Computed values

HSE06 + Boltzmann transport with a constant mean free path gives AgSbTe2 (R-3m) (r2SCAN structure) (remark: the same calculation in r2SCAN missed its lab check; without dispersion, so weakly bound layers or chains may lie too far apart; the lattice has imaginary phonons at 295 K in one or more functionals; the mean Hall coefficient's sign depends on the scattering that is assumed) an ordinary R_H (B ∥ a, B → 0, 295 K) of 11.3 ×10⁻¹⁰ m³/C, a weak-field ordinary Hall constant at 295 K for a c-axis field (positive if hole-like) of 24.8 ×10⁻¹⁰ m³/C and a direction-averaged ordinary low-field Hall coefficient R_H at 295 K (negative for electrons) of 15.8 ×10⁻¹⁰ m³/C.